Computed values

An ordered monolayer of the carboxylic acid C11H5F17O2 (R-COOH → RCOO* + ½ H2, R = 1H,1H,2H,2H-perfluorodecyl) on bare WC(0001), ending in W (3.42 molecules per nm², 1 per cell) was studied in BEEF-vdW on rev-vdW-DF2 geometries (remark: not checked against measurements), where its surface work function prior to functionalisation equals 5.09 eV.
An Ag(C) center in cubic diamond (carbon) (net magnetization 3 μB (q = 0), 2 μB (q = -1)) was studied in HSE (remark: the spin is unsure; such values missed their lab check), where its Franck–Condon shift d_FC in charge state 0, from the geometry of charge state -1 equals 0.15 eV, its Huang–Rhys factor in charge state 0, starting from the geometry of charge state -1 equals 3.9, its accepting-mode phonon energy ħΩ for charge state 0, along the 0/-1 configuration coordinate equals 37 meV, its Franck–Condon shift d_FC in charge state -1, from the geometry of charge state 0 equals 0.12 eV, its Huang–Rhys factor in charge state -1, starting from the geometry of charge state 0 equals 3.5 and its accepting-mode phonon energy ħΩ for charge state -1, along the 0/-1 configuration coordinate equals 35 meV.
gaseous H2SO4 (name: sulfuric acid) was studied in binary-encounter-Bethe (BEB) theory on G0W0 levels//ωB97X-D3(BJ) (remark: not checked against measurements), where its total cross section for ionization by electron impact at 15 eV equals 0.357 Å², its total cross section for ionization by electron impact at 20 eV equals 1.83 Å², its total cross section for ionization by electron impact at 30 eV equals 4.63 Å², its total cross section for ionization by electron impact at 50 eV equals 7.60 Å², its total cross section for ionization by electron impact at 70 eV equals 8.72 Å² and its total cross section for ionization by electron impact at 100 eV equals 9.07 Å².
Within optB88-vdW//rev-vdW-DF2, the dissociation of adsorbed CH3CH(CH3)OH into adsorbed CH3CH(CH2)OH and H on Cl-precovered Ru(0001) (5.9 Cl atoms per nm²) (supercell area of 1.02 nm²) (remark: the same calculation in rev-vdW-DF2 missed its lab check on clean surfaces' barriers) is found to have an energy barrier for the surface reaction from the adsorbed initial state of 0.86 eV and a ΔE_a,app (covered − clean), with gas-phase reference states of -0.04 eV.
R3m InGaZnO4 with 11.1% of the In atoms replaced by Te (1.4×10²¹ cm⁻³) (gallium and zinc occupying different crystal layers, neutral dopant superlattice, r2SCAN cell parameters of the undoped host, site symmetry m (C_s), SOC excluded) was studied in r²SCAN (remark: the same calculation in HSE06 missed its lab check; another form is close in energy, and other methods may prefer it), where its Fermi level position above the VBM equals 3.071 eV, its shift of the absorption edge to higher energy equals 1.335 eV, its optical effective mass of electrons m*_opt equals 0.515 m_0 and its bare plasma frequency ω_p equals 1.91 eV.
A Zr atom (in C9H17N2Zr; bonded to 2 N and 5 C, and to 2 N of the surface) of the adsorbed product of the step N-H* + ZrCp(NMe2)3 → N-Zr(C5H5)(NMe2)2* + HNMe2 on AlN(10-10) with one NH2 adsorbed at each top-layer Al site and one H at each top-layer N site (coverage 1.08 × 10¹⁴ cm⁻²) was studied in r²SCAN+rVV10 (remark: the product may have lower forms), where its minimum Zr–N bond length equals 2.11 Å, its distance from Zr to its farthest bonded N neighbor equals 2.18 Å, its minimum Zr–C bond length equals 2.53 Å, its distance from Zr to its farthest bonded C neighbor equals 2.62 Å, its shortest Zr–N_surf bond distance equals 2.10 Å and its length of the longest bond from zirconium to surface nitrogen equals 2.53 Å.
the Ti vacancy on Si/Ti-terminated C54 TiSi2(100) (ideal bulk-terminated cut, axes labelled a < b < c) was studied in GGA-PBEsol (remark: the same calculation in r2SCAN missed its lab check on pure metals' adatoms; a lower path may exist; may depend on the cell's size; may not be converged with the cell's size; this ideal face wouldn't be stable in equilibrium), where its migration barrier along [0-11] equals 1.34 eV and its E_TS − E(lowest metastable state) on the migration path along [0-11] equals 0.97 eV.
Within GGA-PBEsol, tetragonal Hf0.5Zr0.5O2:Mg,Ta (P42/nmc, 3.12% Mg and 6.25% Ta relative to all cations) (zero pressure, one Zr15Hf14Ta2MgO64 SQS) (remark: not checked against measurements; the tetragonal cell is distorted, and is tetragonal only on average) is found to have a tr(ε_∞)/3 of 5.36.
One CO2 molecule in BSG (Si30B8O72, B:Si = 4:15) (at one cell's bottleneck, in a ring of 8 Si, 2 B and 10 O atoms, centred 1.78 Å from the nearest atom of the undisturbed glass, closest contact C to O 2.39 Å, at the transition state) was studied in r²SCAN+rVV10 (remark: the glass is a bond-switching model), where its overall charge on the molecule by Bader partitioning equals -0.03 e, its max. bond length (molecule) equals 1.171 Å, its max. glass-atom displacement equals 0.81 Å and its ΔE_strain of the amorphous host equals 0.66 eV.
Within r²SCAN + one-dimensional multiphonon theory with HSE06 coupling, the (C(i)–Mg(Si)) defect complex in 4H-silicon carbide in P63mc, No. 186 (cubic-like Si lattice site (k), N↑ − N↓ = 1 at charge +1 and 0 at charge 0 (moments in μB), local-minimum but not lowest-energy structure at charge +1) (remark: one charge would lose its carrier to a band; such values missed their lab check badly, and real capture can be far faster) is found to have a direct MPE hole capture cross section at 300 K (initial charge 0) of 3.7e-15 cm².
Within r²SCAN ΔSCF on r²SCAN+rVV10 geometries, a surface Zr atom (bonded to 6 O, and to Cl of the adsorbate; 1.3 Å below the adsorbate-free surface's top heavy atom; one of 4 alike) beside the adsorbed product of the step TiCl3* → TiCl2* + Cl* (earlier: TiCl4 dissociates at its bond to Cl) on bare, unpassivated (-111) surface of the monoclinic polymorph of ZrO2 (coverage 0.75 × 10¹⁴ cm⁻²) (remark: its lab check passed, but had no case like this; the product may have lower forms; less sure for a transition metal in a compound) is found to have a binding energy offset of the zirconium 3d5/2 photoemission peak from the substrate's own peak of 0.19 eV, a ΔBE_initial(Zr 3d5/2) vs. substrate peak of 0.19 eV and a final-state term of ΔE_B(Zr 3d5/2) relative to the substrate peak of 0.00 eV.
Within HSE, a germanium vacancy (V_Ge) near the interface of SiO2 with (001)-oriented Si0.5Ge0.5 biaxially strained to match silicon (6.2 Å into the Si0.5Ge0.5 from interface 2, site bonded to 2 Ge + 2 Si, E_F at the Si0.5Ge0.5 VBM, vs. Ge) (remark: one site in one model; not converged with the cell's size; not checked against measurements) is found to have a ΔH_f (q = +1) of 3.62 eV, a ΔH_f (q = -1) of 3.50 eV and a ΔH_f (q = -2) of 3.94 eV.
Within PBEsol ΔSCF on r²SCAN+rVV10 geometries, a Cl atom (bonded to Hf, and to Ga of the surface) of intact adsorbed HfCl4 on β-Ga2O3 (010) surface without adsorbates (coverage 0.73 × 10¹⁴ cm⁻²) (remark: its lab check passed, but had no case like this; the surface is metastable, as it has a lower form; at best metastable, as a reacted form is lower; a bond of the surface opens) is found to have a binding energy E_b of the chlorine 2p3/2 level with respect to the vacuum level of the surface without adsorbates (calibrated to one measured line) of 205.27 eV.
The reaction O-H* + O-Hf(NEtMe)3* → (O)2Hf(NEtMe)2* + HNEtMe (later ligand exchange; following O-H* + Hf(NEtMe)4 → O-Hf(NEtMe)3* + HNEtMe; the grafted Hf is bonded to one O and one OH of the surface) on α-cristobalite SiO2(101) surface with a single-silanol density of 4.9 nm⁻² (1.63 nm² supercell) was studied in RPBE//r²SCAN+rVV10 (remark: r2SCAN+rVV10 missed its lab check on barriers), where its highest minimum-to-saddle barrier equals 0.08 eV.
Within GGA-PBEsol, perovskite CaTiO3 with 1 Bi for Ca and 1 Li for Ca in 8 formula units (lowest arrangement found, stress-free, space group Pm, pseudocubic axes a ≤ b ≤ c) (remark: the same calculation in PBEsol on the r2SCAN+rVV10 structure missed its lab check) is found to have an electronic contribution to the permittivity along a of 6.38, a relative permittivity at optical frequencies for E ∥ b of 6.32 and an optical permittivity ε_∞ along c of 6.09.
A gain peak (mostly the antisymmetric N-H stretch of hydrogen-bonded NH2 bonded to Si) in the infrared difference spectrum (after less before, reacting groups only, field normal to the surface, 20 cm-1 line width) of the step N-H* + Si(nPr)(OMe)3 → N-Si(nPr)(OMe)2* + MeOH on β-Si3N4(0001) functionalized with NH2 at 6.0/nm² and NH at 6.0/nm² (1.5 nm² surface cell) was studied in r²SCAN+rVV10 (remark: such values missed their lab check in r2SCAN+rVV10; the product may have lower forms), where its harm. freq. equals 3584 cm^-1.
Within r²SCAN with half a core hole, an O atom (neighbours In at 2.12 Å (which has 5 O), In at 2.15 Å (6 O), In at 2.39 Å (6 O), In at 2.40 Å (6 O)) in amorphous oxide of In and Zn in the atomic ratio 2:1 (no defects, quench #2, broadening = 1 eV, energy calibrated to expt. ZnO peak) (remark: not checked against measurements; a learned potential made the glass) is found to have a maximum cross-section σ_max of the 1st of 2 O K-edge absorption peaks of 1.66 Mb and an absolute height of the 2nd of 2 peaks in the oxygen K-edge absorption spectrum of 0.78 Mb.
The reaction Si-H* + Zr(NEtMe)4 → Si-Zr(NEtMe)3* + HNEtMe (ligand exchange on a hydrogen-ended surface) on Si(100)-2×1 slab with the dangling bond of every dimer atom saturated by one H (cell area 1.18 nm²) was studied in r²SCAN+rVV10, where its ZPE correction to the pre-reaction adsorption energy equals 0.00 eV and its ZPE correction to the reaction energy from separated reactants to separated products equals 0.12 eV.
Zr at the coincidence interface of Ru(0001) with N-terminated TiN(111) (one solute atom per 1.01 nm², matched at 16:13 surface cells, rotated by 13.9°, TiN strained by 0.3% and 0.3%) was studied in RPBE (remark: not checked against measurements; an idealized interface, with no sites tried inside the TiN), where its E_seg,min (from a bulk Ru substitutional site, negative if bound) equals -2.61 eV.
Within B3LYP-D4/C-PCM, the first saddle point along the Zr–O bond-breaking path for Zr(OH)3-OZr(OH)3 (ZrO2 cluster model) + F⁻ in water (no further explicit waters, etchant at 1 mol/L, a path on which the metal first binds the new group; at this point: Zr-F forms) is found to have a Zr–O(leaving group) distance of 1.973 Å, a magnitude of the imaginary frequency ν‡ of 86 cm^-1, a bond-forming Zr–F distance of 3.070 Å and a forming bond–leaving group bond angle of 91 deg.
the gas-phase oxidative addition Ir(hfac)(CO)2 + SiH2Cl2 -> IrH(SiHCl2)(hfac)(CO)2 (hfac = hexafluoroacetylacetonate) (hfac: hexafluoroacetylacetonate) was studied in transition-state theory with Eckart tunneling on ωB97M-V//ωB97X-D3(BJ) (remark: this method missed its lab check on rates; may be far slower at low pressure), where its log10 k_HPL at 100 °C (k in cm³/molecule/s) equals -22.3, its log10 k_HPL at 200 °C (k in cm³/molecule/s) equals -20.9, its log10 k_HPL at 300 °C (k in cm³/molecule/s) equals -19.9 and its log10 k_HPL at 400 °C (k in cm³/molecule/s) equals -19.2.
The reaction C2H5* → H* + C2H4(g) (β-hydride elimination; the group's β H atom goes to a surface P atom that is bonded to its site) at two bonded surface atoms (In-C2H5 and bare P) on otherwise clean InP(111)A-2×2 (1.80 nm² cell) was studied in r²SCAN+rVV10, where its formed H-P bond length in the final state (FS) equals 1.42 Å.
An O atom (bonded to 2 In and 1 Zn; 3.13 Å from the defect) at an O vacancy (charge 0; the missing O was bonded to 3 In and 1 Zn; nearest metals In at 1.7 Å, Zn at 1.8 Å, In at 2.1 Å, In at 2.6 Å and Zn at 3.5 Å) in In-Ga-Zn oxide (amorphous, 2:1:2 metal atomic ratio) was studied in r²SCAN (remark: not checked against measurements; a learned potential made the glass; with the core hole its sign may differ), where its O 1s XPS binding energy shift (initial-state approximation) referenced to the mean of all O sites in the defect-free film equals -0.20 eV and its change in the atom's initial-state O 1s binding energy on introducing the defect equals 0.11 eV.
monoclinic (P21/c) Hf0.5Zr0.5O2 with N on 3.12% of the anion sites and F on 3.12% of the anion sites (stress-free, one quasi-random Hf16Zr16O60N2F2 cell) was studied in r²SCAN+rVV10, where its CN_eff(N) equals 4.0, its mean bond length of nitrogen atoms equals 2.138 Å, its CN_eff(F) equals 2.9 and its mean bond length of fluorine atoms equals 2.212 Å.